Calculated properties

AM05 predicts that LiN$_2$NaO$_6$ (R-3) (remark: doubtful: it includes the strain energy of another functional's geometry) has an energy of mixing from NaNO3 and LiNO3 in the R-3c structure of 1.681 meV/atom.